Computed values

HISS gives a Si dangling bond (backed by two Si and one O) near the interface of SiO2 on Si0.75Ge0.25(001) strained to Si (0.7 Å into the Si0.75Ge0.25 from interface 2, total charge +1, reaction: Si-H → H in one of that atom's back bonds) (remark: one path at one site in one model; the same calculation in HSE06 missed its lab check) a transition-state total energy relative to the neutral passivated site plus a hole at the Si0.75Ge0.25 valence-band edge of 1.94 eV.